DFT results

tetragonal B2MoTi in I41md, no. 109 (on the lattice of MoMnB2) was studied in WC, where its D(E) averaged from about 0.2 eV below to about 0.2 eV above E$_{F}$ equals 0.211 states/eV per atom.
Within LDA, NbMoS$_{4}$ (niobium molybdenum sulfide) in #160 (ε_[1$\bar{1}$00] = +0.8%, uniaxial) is found to have a D(E) averaged from about 0.2 eV below to about 0.2 eV above E$_{F}$ of 0.411 states/eV per atom, an E(ε) − E(0) of 0.698 meV atom⁻¹ and an axial stress under uniaxial loading (tensile positive) of 1.564 GPa.
B<sub>4</sub>Fe<sub>2</sub>MnNi in Pm, No. 6 was studied in LDA, where its D(E) averaged from about 0.2 eV below to about 0.2 eV above E$_{F}$ equals 0.581 states/eV per atom, its spin polarisation in the vicinity of the Fermi level equals -36.91 % and its max. atomic spin moment m$_{s}$ equals 1.232 μB.
Within r²SCAN, CNbSiW in #160 is found to have a D(E) averaged from about 0.2 eV below to about 0.2 eV above E$_{F}$ of 0.746 states/eV per atom and a mean Fermi velocity ⟨v$_{F}$⟩ of 4.055 10⁵ m/s.
Within PBEsol, TiNbRu$_{2}$ intermetallic in #123 (ε$_{biax}$ = +2% in the (001) plane) is found to have a D(E) averaged from about 0.2 eV below to about 0.2 eV above E$_{F}$ of 0.920 states/eV per atom, a mean Fermi velocity ⟨v$_{F}$⟩ of 3.478 10⁵ m/s, an E(ε) − E(0) of 9.472 meV atom⁻¹ and an average in-plane stress (σ$_{xx}$ + σ$_{yy}$)/2 (tensile > 0) of 5.859 GPa.
Within r²SCAN, Al$_{3}$Ni$_{2}$ intermetallic in #166 is found to have a D(E) averaged from about 0.2 eV below to about 0.2 eV above E$_{F}$ of 0.606 states/eV per atom.
Co$_{2}$GeSi in #123 (ε_[110] = +2%, uniaxial) was studied in r²SCAN, where its D(E) averaged from about 0.2 eV below to about 0.2 eV above E$_{F}$ equals 0.239 states/eV per atom, its mean Fermi velocity ⟨v$_{F}$⟩ equals 6.247 10⁵ m/s, its spin polarisation in the vicinity of the Fermi level equals 5.40 % and its max. atomic spin moment m$_{s}$ equals 0.973 μB.
Within PBEsol+SOC, PdGe (palladium germanide) in #51 is found to have a D(E) averaged from about 0.2 eV below to about 0.2 eV above E$_{F}$ of 0.361 states/eV per atom.
Pt3Cu in Pmmm (+1.2% uniaxial strain along [001]) was studied in PBE, where its D(E) averaged from about 0.2 eV below to about 0.2 eV above E$_{F}$ equals 1.415 states/eV per atom, its mean Fermi velocity ⟨v$_{F}$⟩ equals 2.627 10⁵ m/s and its E(ε) − E(0) equals 0.983 meV atom⁻¹.
Within PBEsol, Hg$_{3}$Sb (mercury antimonide) in #25 (keeping the Ag$_{3}$Sb lattice) is found to have a D(E) averaged from about 0.2 eV below to about 0.2 eV above E$_{F}$ of 0.401 states/eV per atom.
Within optB88-vdW, CGeSi$_{2}$ in #25 is found to have a D(E) averaged from about 0.2 eV below to about 0.2 eV above E$_{F}$ of 0.057 states/eV per atom.
Within rSCAN, Zr$_{6}$TiTe$_{2}$ (zirconium titanium telluride) in #189 is found to have a D(E) averaged from about 0.2 eV below to about 0.2 eV above E$_{F}$ of 0.775 states/eV per atom.
O$_{2}$PbSeSn in #107 was studied in LDA, where its D(E) averaged from about 0.2 eV below to about 0.2 eV above E$_{F}$ equals 0.412 states/eV per atom.
A 2D slab of SSe$_{5}$Ta$_{3}$ was studied in PBE, where its D(E) averaged from about 0.2 eV below to about 0.2 eV above E$_{F}$ equals 0.794 states/eV per atom.
Within rev-vdW-DF2, ZnCdSe$_{2}$ (zinc cadmium selenide) in #99 is found to have a D(E) averaged from about 0.2 eV below to about 0.2 eV above E$_{F}$ of 0.410 states/eV per atom and a mean Fermi velocity ⟨v$_{F}$⟩ of 4.437 10⁵ m/s.
SmB5P in P4mm, #99 was studied in PBEsol, where its D(E) averaged from about 0.2 eV below to about 0.2 eV above E$_{F}$ equals 0.751 states/eV per atom, its spin polarisation in the vicinity of the Fermi level equals 69.12 % and its max. atomic spin moment m$_{s}$ equals 5.968 μB.